Calculated properties

aluminum monoselenide (R-3m)
functional: G0W0+BSE
BSE refractive index at 589 nm: 2.600

hafnium silicate (P63mc)
functional: HSE
computed smallest valence-to-conduction band gap at the same k-point: 6.306 eV

MgTeO4 (I-4)
functional: r²SCAN
remark: without LO-TO splitting
maximum zone-center phonon frequency (no LO-TO splitting): 869 1/cm

Ge3Sn (P3m1)
functional: r²SCAN
computed electronic band gap: 0.00 eV

Fr2Rb6Te3Se (Fmm2)
functional: GGA-PBEsol
E_f: -0.98 eV atom⁻¹

Sr2BN2Br (R-3m)
functional: PET-OMat-S (machine-learned potential)
E_f: -1.49 eV atom⁻¹

VMnCd (I4mm)
functional: HSE
bulk elastic modulus: 153 GPa

SnPbGe3Si3 (Pm), +0.8% (001) biaxial strain
functional: HSE
computed electronic band gap: 0.16 eV

L12 TiPd3, uniaxial strain ∥ [111]: -1.5%
functional: r²SCAN
remark: without LO-TO splitting
maximum zone-center phonon frequency (no LO-TO splitting): 223 1/cm

CoNi5 intermetallic (P4/mmm), uniaxial strain ∥ [110]: +0.8%
functional: GGA-PBEsol
density of states within about 0.2 eV of the Fermi energy: 1.379 states/eV per atom
DOS spin polarization near E_F: -75.71 %
maximum site-projected spin moment: 1.714 μ_B
strain energy per atom: 0.409 meV per atom
longitudinal stress in uniaxial tension (+) or compression (−): 1.529 GPa

Zn2Cd2SeS3 (P1)
functional: OFR2
computed smallest valence-to-conduction band gap at the same k-point: 1.280 eV

zirconium molybdenum sulfide ZrMoS4 (Pm)
functional: SCAN+rVV10
E_f: -1.19 eV atom⁻¹

YTeH (P-6m2), uniaxial strain ∥ [0001]: -1.2%
functional: SevenNet-0+D3(BJ) (machine-learned potential)
strain energy per atom: 1.063 meV per atom
longitudinal stress in uniaxial tension (+) or compression (−): -1.519 GPa

Sc2Se3 (Fddd)
functional: rev-vdW-DF2
remark: doubtful: it includes the strain energy of another functional's geometry
E_f: -1.75 eV atom⁻¹

calcium zinc silicide CaZnSi (P63/mmc)
functional: DFT-LDA
average volume per atom: 19.6 Å3/atom

Cd2Zn3Te5 (I-4m2)
functional: GAM
computed electronic band gap: 0.64 eV
observed: Cd0.4Zn0.6Te (alloy, zinc blende, F-43m): optical gap 1.7 eV (film, direct; thermally evaporated, annealed at 400 C in Ar, UV-VIS-NIR spectroscopy)